[ωB97M-V/SMD//B3LYP-D4] the aqueous oxidation of the Si-Ge bond of Si(GeH3)(OH)2-GeH3 (a cluster model of SiGe) by H2SO5, 3 further explicit waters, etchant at 1 mol/L, its parts already together, one-step oxidation (remark: this method missed its lab check): Gibbs free energy of the reactant complex relative to the separated reactants at 25 °C = 11.5 kJ/mol, free energy of the product complex with respect to the isolated reactants at 25 °C = -472.1 kJ/mol
[ωB97M-V/SMD//B3LYP-D4] HF/HCl-induced Si–Ge scission in SiH2(GeH3)-GeH3 (a cluster mimicking SiGe) in aqueous medium, 3 additional explicit water molecules, 1 M preassociated etchant, direct pathway without adduct formation (remark: this method missed its lab check): Gibbs free energy of the reactant complex relative to the separated reactants at 25 °C = 33.6 kJ/mol, ΔG(TS) vs. isolated reactants at 25 °C (Si–F formation, Si–Ge scission, 3 H transfers) = 116.1 kJ/mol, free energy of the product complex with respect to the isolated reactants at 25 °C = -46.6 kJ/mol
[ωB97M-V/SMD//B3LYP-D4] cleavage of the Ge–Ge bond in the Ge cluster model Ge(GeH3)2(OH)-GeH3 by aqueous OH⁻, explicit solvation by 3 further H2O, 1 mol dm⁻³ etchant, by an associative mechanism (remark: this method missed its lab check): Gibbs free energy of the reactant complex relative to the separated reactants at 25 °C = 13.4 kJ/mol, Gibbs free energy of the first transition state (Ge-O bond formation and H transfer) relative to the separated reactants at 25 °C = 33.2 kJ/mol, Gibbs energy change from the separated reactants to the first intermediate (adduct) at 25 °C = 30.6 kJ/mol, ΔG(separated reactants → TS2) for Ge–Ge bond cleavage at 25 °C = 58.8 kJ/mol, second-intermediate free energy referenced to the free reactants (bond broken, entering group bonded to the centre, 25 °C) = 50.4 kJ/mol, free energy of the H-transfer transition state TS3 relative to the isolated reactants at 25 °C = 84.7 kJ/mol
[PBE0-D3(BJ)/SMD//B3LYP-D4] aqueous-phase silicon–nitrogen bond scission by two HF in silicon nitride modeled as the Si(NH2)2F-NHSiH3 cluster, associative mechanism, 3 additional explicit waters, preformed etchant complex at 1 mol/L (remark: this method missed its lab check): Gibbs free energy of the reactant complex relative to the separated reactants at 25 °C = -1.8 kJ/mol, Gibbs free energy of the first transition state (Si-F bond formation and H transfer) relative to the separated reactants at 25 °C = 14.5 kJ/mol, Gibbs energy change from the separated reactants to the first intermediate (adduct) at 25 °C = -40.7 kJ/mol, relative Gibbs energy of TS2 (hydrogen transfer, 25 °C, separated reactants as zero) = -38.1 kJ/mol, Gibbs free energy of the second intermediate (adduct) relative to the separated reactants at 25 °C = -56.2 kJ/mol, Gibbs energy ΔG at 25 °C of the third intermediate (an adduct) referenced to infinitely separated reactants = -105.9 kJ/mol
[PBE0-D3(BJ)/SMD//B3LYP-D4] aqueous cleavage of the Si-O bond of Si(CH(CH3)2)(OH)2-OSiH3 (a cluster model of a low-k film or a silane's monolayer) by OH⁻, explicit solvation by 3 further H2O, 1 mol dm⁻³ etchant, by an associative mechanism (remark: this method missed its lab check): Gibbs free energy of the reactant complex relative to the separated reactants at 25 °C = -11.1 kJ/mol, ΔG_TS1 relative to the sum of the isolated reactants (Si–O bond making, T = 25 °C) = 53.3 kJ/mol, G_rel of the intermediate (adduct, 25 °C, separated reactants as reference) = 41.7 kJ/mol, ΔG of TS2 vs. separated reactants (Si–O cleavage, 25 °C) = 48.3 kJ/mol, free energy of the product complex with respect to the isolated reactants at 25 °C = -8.1 kJ/mol
[ωB97M-V/C-PCM//B3LYP-D4] aqueous cleavage of the Si-Si bond of Si(OSiH3)(SiH3)(OH)-SiH3 (a cluster model of silicon with oxygen) by F⁻, explicit solvation by 3 further H2O, 1 mol dm⁻³ etchant, by an associative mechanism (remark: this method missed its lab check): Gibbs free energy of the reactant complex relative to the separated reactants at 25 °C = 20.4 kJ/mol, ΔG_TS1 relative to the sum of the isolated reactants (Si–F bond making, T = 25 °C) = 44.5 kJ/mol, G_rel of the intermediate (adduct, 25 °C, separated reactants as reference) = 19.1 kJ/mol, ΔG(TS2) vs. separated reactants (Si-Si breaks, H transfer, 25 °C) = 32.8 kJ/mol, free energy of the product complex with respect to the isolated reactants at 25 °C = -88.3 kJ/mol
[ωB97M-V/SMD//B3LYP-D4] splitting of the SiF-Si bond by HF2⁻ beneath the dimer of a water-solvated nine-atom Si(100) cage with dangling bonds saturated by hydrogen, explicit solvation by 3 further H2O, 1 mol dm⁻³ etchant, by an associative mechanism (remark: this method missed its lab check): Gibbs free energy of the reactant complex relative to the separated reactants at 25 °C = 27.3 kJ/mol, ΔG_TS1 relative to the sum of the isolated reactants (Si–F bond making, T = 25 °C) = 44.1 kJ/mol, Gibbs energy change from the separated reactants to the first intermediate (adduct) at 25 °C = 27.9 kJ/mol, second-intermediate free energy referenced to the free reactants (bond broken, entering group bonded to the centre, 25 °C) = 59.8 kJ/mol, ΔG(isolated reactants → IM3) at 25 °C (bond broken and new group on the center in IM3) = 44.5 kJ/mol, free energy of the product complex with respect to the isolated reactants at 25 °C = -105.7 kJ/mol
[LC-ωPBE-D3(BJ)/SMD//B3LYP-D4] Si-Si bond oxidation step in aqueous H2O2 for SiHF-Si on a (100)-like edge of a ten-atom cage cluster cut from bulk Si and terminated with H, reactants plus 3 explicit H2O, etchant conc. 1 M, multistep oxidative route (remark: this method missed its lab check): Gibbs free energy of the reactant complex relative to the separated reactants at 25 °C = 28.9 kJ/mol, G_rel of the intermediate (adduct, 25 °C, separated reactants as reference) = 44.0 kJ/mol, Gibbs energy at 25 °C of the 2nd TS (forming bond Si–O, breaking bonds Si–Si and O–O, 2 hydrogen transfers) minus that of the separated reactants = 108.4 kJ/mol, free energy of the product complex with respect to the isolated reactants at 25 °C = -464.4 kJ/mol